Simulation summary

According to HISS, Zn$_{2}$Ca$_{2}$Eu (Cmmm) has a volume of 32.5 Å^3/atom.
At the PET-OMAD-S (machine-learned potential) level, Ir2PdZn4 (I4/mmm) shows a bulk modulus of 164 GPa.